When MgSb2Te4 [R-3m] (temperature: 900, bands: hse06) is calculated with Boltzmann transport at a constant relaxation time (r2SCAN's bands fitted to HSE06's, with spin-orbit coupling), the Seebeck coefficient without doping at 900 K is -81 μV/K.
When Ca2CdSb2 [Pnma] (temperature: 900, bands: hse06) is calculated with Boltzmann transport at a constant relaxation time (r2SCAN's bands fitted to HSE06's, with spin-orbit coupling), the Seebeck coefficient without doping at 900 K is -38 μV/K.